bare a-InGaZnO<sub>4</sub>, surface Ga atom (bonded to 3 O, and to N of the adsorbate; 1.1 Å below the adsorbate-free surface's top heavy atom) beside intact adsorbed SiH(NMe2)3, coverage 0.86 per nm²; PBEsol ΔSCF on r2SCAN+rVV10 geometries (remark: its lab check passed, but had no case like this; one small patch, and a learned potential made the glass; its calibration, in a metal, may not carry over; at best metastable, as a reacted form is lower; a bond of the surface opens); Ga 2p3/2 core ionization energy (relative to the vacuum level of the surface with no adsorbate, calibrated using one experimental peak): 1123.33 eV
GaN(0001), with H on three in four of the top Ga atoms, surface Ga atom (bonded to 3 N; 0.5 Å below the surface's top heavy atom; one of 3 alike); HSE06 ΔSCF on r2SCAN+rVV10 geometries (remark: its lab check passed, but had no case like this; the slab has an unscreened polarization field; its calibration, in a metal, may not carry over); Ga 2p3/2 XPS binding energy on the vacuum scale with single-line experimental calibration: 1123.57 eV
clean GaAs(110), surface Ga atom (bonded to 3 As, and to N of the adsorbate; 0.1 Å below the adsorbate-free surface's top heavy atom) beside the adsorbed product of the step SiMe3(NMe2) → SiMe3* + NMe2*, coverage 0.74 per nm²; r2SCAN ΔSCF on r2SCAN+rVV10 geometries (remark: its lab check passed, but had no case like this; its calibration, in a metal, may not carry over; the product may have lower forms); Ga 2p3/2 core ionization energy (relative to the vacuum level of the surface with no adsorbate, calibrated using one experimental peak): 1121.49 eV